Calculated properties

compound	system	functional	remark	result
amorphous In-Ga mixed oxide with a molar In-to-Ga ratio of 3:1	O atom (neighbours Ga at 1.98 Å (which has 5 O), In at 2.19 Å (4 O), In at 2.26 Å (6 O), In at 2.30 Å (5 O); 2.63 Å from the defect) at an O vacancy holding one H (charge +1; as H on metal; the missing O was bonded to 3 In and 1 Ga; nearest metals In at 2.1 Å, In at 2.1 Å, Ga at 2.4 Å, In at 2.6 Å and In at 3.6 Å)	r²SCAN ΔSCF	not checked against measurements; a learned potential made the glass; without the cell's charged background, about 0.2 eV higher per unit of positive charge	oxygen 1s core-level binding energy minus its mean value in the film without defects 0.34 eV
4H-carborundum	Mg–vacancy defect pair (MgSi–VC), lowest-energy structure taken separately for each charge	DD-r²SCAN	not checked against measurements	relaxation volume in charge state +1 with the Fermi level at the valence band maximum 4.2 Å³; relaxation volume ΔV$_{rel}$ of the +1 charge state, Fermi energy at the conduction band edge 4.7 Å³; slope of defect formation energy vs. (001) biaxial tensile strain, charge state +1, Fermi level at VBM -118 meV/%; strain derivative of the defect formation energy for uniaxial stress along [100] (tensile strain positive), charge state +1, E$_{F}$ at the VBM, minimum over defect orientations -63 meV/%; formation energy change per unit tensile strain under [100] uniaxial stress, highest value over orientations, q = +1, E$_{F}$ at the valence band maximum -16 meV/%
(101)-oriented α-cristobalite SiO$_{2}$ with a single-silanol surface concentration of 4.9 × 10¹⁴ cm⁻²	W atom (in CH3Cl3W; bonded to C and 3 Cl, and to O of the surface) of the adsorbed product of the step O-WCl4* + AlMe3 → O-WMeCl3* + AlMe2Cl (earlier: WCl5 binds at O-H and loses Cl as HCl), surface coverage 0.61 nm⁻²	r²SCAN on r²SCAN+rVV10 geometries	the product may have lower forms	atoms-in-molecules (AIM) charge on W in the ground state 2.30 e; W Bader charge (core-hole state, incl. hole charge) 2.07 e; ground-state μ$_{spin}$(W) 0.85 μ_B; site-resolved W spin moment after core-hole creation 0.83 μ_B; number of electrons gained by the adsorbate on core-hole formation from Bader analysis, which overestimates the charge transfer 0.32
(0001) face of beta-Si$_{3}$N$_{4}$ carrying 6.0 OH sites and 6.0 NH sites per nm²	band of the O-H stretch of hydrogen-bonded OH bonded to Si (4 modes per cell) at the reacting site before the step O-H* + Hf(NMe2)4 → O-Hf(NMe2)3* + HNMe2, computational cell 1.5 nm² in area	rev-vdW-DF2	-	mean length of the bonds involved in the stretch 0.984 Å
gas-phase protolysis SiH(N(CH3)2)3 + HCl → SiHCl(N(CH3)2)2 + HN(CH3)2	-	ωB97X-D3(BJ)	-	entropy of activation at 298 K and 1 bar (singlet pathway, from separated reactants) -167.4 J/(mol K); ZPE correction to the singlet barrier height measured from the isolated reactants 24.2 kJ mol⁻¹
Si nitride Si-N scission by HF (SiF$_{3}$-NHSiF$_{3}$ cluster, aqueous phase)	1 M etchant, 3 more waters treated explicitly, associative channel	ωB97M-V/C-PCM//B3LYP-D4	this method missed its lab check	free energy of the pre-reaction complex with respect to the isolated reactants at 25 °C 23.2 kJ mol⁻¹; first transition-state Gibbs energy referenced to infinitely separated reactants (silicon–fluorine bond formation and 2 hydrogen transfers, 25 °C) 29.8 kJ mol⁻¹; relative Gibbs energy of intermediate 1 (adduct, 25 °C, separated reactants = 0) -6.1 kJ mol⁻¹; G(TS2) − ΣG(isolated reactants) for the Si–O bond-forming step at 25 °C 25.6 kJ mol⁻¹; second-intermediate free energy referenced to the free reactants (adduct, 25 °C) 23.9 kJ mol⁻¹; free energy of adduct intermediate IM3 with respect to the isolated reactants at 25 °C -32.7 kJ mol⁻¹
amorphous oxide with a metal composition of In:Ga:Zn = 2:1:1	In atom (with a share of the trapped electrons; neighbours O at 2.18, 2.22, 2.24 and 2.34 Å; nearest metal In at 2.88 Å; 2.0 Å from the defect) at an O vacancy holding one H (charge -1; as H on metal; the missing O was bonded to 3 In and 1 Zn; nearest metals Zn at 1.7 Å, In at 1.9 Å, In at 2.0 Å, In at 2.4 Å and Ga at 3.7 Å)	LAK ΔSCF on r²SCAN geometries	not checked against measurements; a learned potential made the glass; it may ionize in a larger cell; metals trap two of the electrons, and in HSE06 such forms are almost never as stable as charge +1; without the cell's charged background, about 0.2 eV higher per unit of positive charge	indium 3d core-level binding energy minus its mean value in the film without defects -0.73 eV
Ge(001)-(2×1) with all other surface sites capped by Cl	reaction SiCl4(g) → SiCl3* + Cl* (dissociative adsorption) at the two atoms of one dimer (bare Ge and bare Ge), slab model with a 2.56 nm² lateral cell	HSE06-D3(BJ)//r²SCAN+rVV10 with a ωB97M-V cluster correction	r2SCAN+rVV10 missed its lab check on barriers	ΔE‡ (from the adsorbed state) 1.07 eV; transition state energy with respect to the isolated reactants 0.32 eV; reverse barrier height E$_{b}$,rev 1.72 eV; overall barrier height, largest energy difference between any state and a later, higher one 1.07 eV
gaseous AlCl(NH2)	name: amidochloroaluminium	binary-encounter-Bethe (BEB) theory on G0W0 levels//ωB97X-D3(BJ)	not checked against measurements	total ionisation cross section σ$_{ion}$ for 70 eV electrons 9.49 Å²; total ionisation cross section σ$_{ion}$ for 100 eV electrons 8.96 Å²; total ionisation cross section σ$_{ion}$ for 200 eV electrons 6.82 Å²; total ionisation cross section σ$_{ion}$ for 500 eV electrons 3.87 Å²; total ionisation cross section σ$_{ion}$ for 1000 eV electrons 2.31 Å²
the gas-phase dissociative ionization e⁻ + SbCl3(OMe2) → SbCl3 + Me2O⁺ + 2 e⁻	-	PBE0-D3(BJ)//ωB97X-D3(BJ)	not checked against measurements	thermochemical threshold E$_{th}$(0 K) 9.96 eV
Mg_4 on a bare (110)-oriented rutile TiO$_{2}$ substrate	no chemical reaction with the support	DFT (PBEsol)	the same calculation in r2SCAN+rVV10 missed its lab check; depends on the slab's thickness	energy of the heaped or upright form relative to the flat-lying form 0.83 eV
hydroxylated α-Al2O3(1-102), with 4.1 terminal OH and 4.1 bridging OH per nm²	band of the O-H stretch of OH bonded to Al and Hf (the lower in wavenumber of 2 such; one mode per cell) at the reacting site after the step O-H* + HfCl4 → O-HfCl3* + HCl, 1.2 nm² cell	DFT (PBEsol)	not checked against measurements; the product may have lower forms	out-of-plane IR intensity per cell 0.4 km/mol
clean (2×2)-reconstructed GaAs(111)B surface	neutral B atom on Ga's site, slab model with a 1.66 nm² lateral cell	ωB97M-V//r²SCAN+rVV10	r2SCAN+rVV10 missed its lab check	segregation energy from the sixth atomic layer to the second atomic layer, negative if favourable -0.56 eV; segregation energy from the sixth to the fourth atomic layer, negative if favourable 0.14 eV
gas-phase reaction Si(OCH3)3(CH2CH2CH3) + cyclo[NHSiH2NHSiH2] → Si(OCH3)2(CH2CH2CH3)(NHSiH2NHSiH2OCH3)	second reactant: a molecular model of a silazane ring of two Si; surface modeled: silicon nitride	PBE0-D3(BJ)//ωB97X-D3(BJ)	not checked against measurements; a structure keeps a stray imaginary mode	enthalpy of reaction at 298 K -115.4 kJ mol⁻¹
a shorted capacitor of tetragonal (P4mm) KNbO3 (001) between Fe(001) electrodes	17 cation planes thick, ending in KO, bcc Fe strained to fit the film, abrupt single-domain model, at the interface that the polarization points away from	r²SCAN+rVV10	not checked against measurements	distance along the interface normal from the film's last cations to the 1st electrode layer 2.41 Å; buckling of the interfacial electrode plane 0.51 Å; σ$_{Bader}$ (electrode half next to the interface) 2.39 e/nm²; mean magnetic moment in the electrode's first plane 3.06 μB; average Bader charge per O atom in the film's outermost O layer -1.23 e; max. height of film O above the film's terminating cation layer 0.31 Å
one Ne atom on free-standing graphene with a trivacancy	at the transition state for passing through	r²SCAN+rVV10	the spin state depends on the k-mesh	net spin magnetic moment μ$_{s}$ 0.00 μ_B; magnitude of the largest atomic moment opposing the main one, in its PAW sphere 0.14 μ_B; m$_{max}$ in the PAW sphere 0.59 μ_B
interstitial H in amorphous In-Ga-Zn oxide (In:Ga:Zn = 5:1:6)	mean over samples	HSE06 (relaxed in HSE06) + transition-state theory with r²SCAN prefactors	a learned potential made the glass; the activation energy is too high, to judge by measurements	log₁₀ D$_{eff}$ (cm² s⁻¹) at 100 °C, accounting for trapping in charge state -1, with the Fermi level at the conduction-band minimum -15.5
isolated Zn adatom at the B-type step (triangular microfacet) on Ti(0001)	-	RPBE	the same calculation in r2SCAN+rVV10 missed its lab check on metal adatoms	step-foot adsorption energy, E$_{ads}$ = E(slab+atom) − E(slab) − E(atom) -1.455 eV
the reaction N2H4* → 2 NH2* on Ir(211) precovered with 1.6 hfac per nm²	1.82 nm² cell, hfac: hexafluoroacetylacetonate	RPBE//rev-vdW-DF2	any barrier to entering the layer is left out	transition-state energy relative to the gas-phase reactant -1.66 eV
bare Ni(111)	ordered monolayer of C6H6O (R-OH → RO* + ½ H2, R = phenyl)	BEEF-vdW on rev-vdW-DF2 geometries	this kind of calculation missed its lab check; at one density or more, a ring has leant over, and binds through its carbons	surface coverage that minimizes the energy per molecule (out of 3.21, 3.85 and 4.81) 4.81 molecules/nm²
OH-terminated amorphous InGaZnO$_{4}$ (6.9 OH nm⁻²)	band of the antisymmetric Si-Cl stretch of Cl bonded to Si (2 modes per cell) at the reacting site after the step O-Si(SiCl3)Cl2* + H2O → O-Si(SiCl3)Cl(OH)* + HCl (earlier: Si2Cl6 binds at O-H and loses Cl as HCl; SiCl3 = trichlorosilyl), computational cell 1.2 nm² in area	rev-vdW-DF2	one small patch, and a learned potential made the glass; the product may have lower forms	mean length of the bonds involved in the stretch 2.063 Å
aluminium nitride	Ga–S defect pair (GaAl–SN), charge 0, spin 1/2, about Cs symmetry, nucleus: Al with 4 N at 1.87 to 1.90 Å, 4.93 Å from the atom with the most spin, mean of 2 alike	PBEsol on HSE06 geometries	-	²⁷Al C$_{Q}$ 2.05 MHz; Voronoi atomic spin population ρ 0.010 electrons
reaction Al(Me-amd)(CH3)* → Al(Me-amd)* + CH3* on Al/Cu-terminated η2-CuAl(001) (axes b < c < a)	Me-amd: N,N'-dimethylacetamidinate	harmonic transition-state theory on rev-vdW-DF2	this method missed its lab check on barriers	log10 k$_{fwd}$ (s⁻¹) at 200 °C -2.8; log10 k$_{fwd}$ (s⁻¹) at 300 °C 0.5; log10 k$_{fwd}$ (s⁻¹) at 400 °C 2.8; log10 of the reverse rate constant in s⁻¹ at 300 °C, per site at unit coverages 6.7
hydroxylated wurtzite ZnO(0001) (5.6 bridging OH/nm²)	surface Zn atom (bonded to 3 O, and to C of the adsorbate; 1.2 Å below the adsorbate-free surface's top heavy atom) beside intact adsorbed acetylacetone (enol), surface coverage 0.92 nm⁻²	PBEsol ΔSCF on r²SCAN+rVV10 geometries	the slab has an unscreened polarization field; the slab's own field lowers the top's lines by roughly 0.2 eV against the substrate's; at best metastable, as a reacted form is lower; a bond of the surface opens	ΔBE(Zn 2p3/2) vs. the substrate peak 0.26 eV